When C26H18N6O12 [P-1] is calculated with r2SCAN+rVV10, the ⟨q_Bader⟩(C) is 0.26 e, the ⟨q_Bader⟩(H) is 0.19 e, the ⟨q_Bader⟩(O) is -0.74 e and the ⟨q_Bader⟩(N) is -0.21 e. We ran r2SCAN+U on K2NaCo(NO2)6 [Fm-3] and found that its ⟨q_Bader⟩(K) is 0.91 e, its ⟨q_Bader⟩(Na) is 0.91 e, its ⟨q_Bader⟩(Co) is 1.24 e, its ⟨q_Bader⟩(N) is 0.47 e and its ⟨q_Bader⟩(O) is -0.57 e. We ran r2SCAN on Cd3(SeO3)2Cl2 [C2/m] and found that its ⟨q_Bader⟩(Cd) is 1.37 e, its ⟨q_Bader⟩(Se) is 2.05 e, its ⟨q_Bader⟩(Cl) is -0.68 e and its ⟨q_Bader⟩(O) is -1.14 e. When Ca4Pd3Zn [Pmm2] is calculated with r2SCAN, the ⟨q_Bader⟩(Ca) is 1.34 e, the ⟨q_Bader⟩(Pd) is -1.50 e and the ⟨q_Bader⟩(Zn) is -0.84 e. When WRh4Pt4 [I4/mmm] is calculated with r2SCAN, the ⟨q_Bader⟩(W) is 1.42 e, the ⟨q_Bader⟩(Rh) is 0.03 e and the ⟨q_Bader⟩(Pt) is -0.38 e. When TbCoSi3 [I4mm] is calculated with r2SCAN, the ⟨q_Bader⟩(Tb) is 1.59 e, the ⟨q_Bader⟩(Co) is -1.12 e and the ⟨q_Bader⟩(Si) is -0.16 e. We ran r2SCAN on Sc2HfSe4 [C2/m] and found that its ⟨q_Bader⟩(Sc) is 1.67 e, its ⟨q_Bader⟩(Hf) is 1.73 e and its ⟨q_Bader⟩(Se) is -1.27 e. We ran r2SCAN+rVV10 on Na3LiPa2Se6 [C2/m] and found that its ⟨q_Bader⟩(Na) is 0.86 e, its ⟨q_Bader⟩(Li) is 0.91 e, its ⟨q_Bader⟩(Pa) is 2.11 e and its ⟨q_Bader⟩(Se) is -1.28 e. We ran r2SCAN+U on Cs4Cu3F10 [C2/m] and found that its ⟨q_Bader⟩(Cs) is 0.92 e, its ⟨q_Bader⟩(Cu) is 1.40 e and its ⟨q_Bader⟩(F) is -0.79 e. We ran r2SCAN+rVV10 on Sr2BiGaTe5 [Cmc21] and found that its ⟨q_Bader⟩(Sr) is 1.50 e, its ⟨q_Bader⟩(Bi) is 0.84 e, its ⟨q_Bader⟩(Ga) is 0.66 e and its ⟨q_Bader⟩(Te) is -0.90 e. When Ni5CuGa6 [Cmmm] is calculated with r2SCAN, the ⟨q_Bader⟩(Ni) is -0.35 e, the ⟨q_Bader⟩(Cu) is -0.16 e and the ⟨q_Bader⟩(Ga) is 0.32 e. When Sr2Au3Zn5 [P-4m2] is calculated with r2SCAN, the ⟨q_Bader⟩(Sr) is 1.43 e, the ⟨q_Bader⟩(Au) is -0.79 e and the ⟨q_Bader⟩(Zn) is -0.10 e. We ran r2SCAN+U on Cr3Ta8O24 [Pmm2] and found that its ⟨q_Bader⟩(Cr) is 1.87 e, its ⟨q_Bader⟩(Ta) is 3.00 e and its ⟨q_Bader⟩(O) is -1.23 e. We ran r2SCAN on CoNiAs [Amm2] and found that its ⟨q_Bader⟩(Co) is 0.38 e, its ⟨q_Bader⟩(Ni) is 0.02 e and its ⟨q_Bader⟩(As) is -0.40 e. When C3H4N9O3Rb [P-1] is calculated with r2SCAN+rVV10, the ⟨q_Bader⟩(Rb) is 0.90 e, the ⟨q_Bader⟩(C) is 0.94 e, the ⟨q_Bader⟩(O) is -0.73 e, the ⟨q_Bader⟩(N) is -0.34 e and the ⟨q_Bader⟩(H) is 0.37 e. We ran r2SCAN on LaNiZr2N4 [Cmcm] and found that its ⟨q_Bader⟩(La) is 1.82 e, its ⟨q_Bader⟩(Ni) is 0.51 e, its ⟨q_Bader⟩(Zr) is 2.26 e and its ⟨q_Bader⟩(N) is -1.71 e.